We ran PET-OMAD-S (machine-learned potential) on Nb$_{6}$BiSb [Pm$\bar{3}$, no. 200] (ε$_{biax}$ = -1% in the (001) plane) and found that its volume is 18.1 Å³ per atom.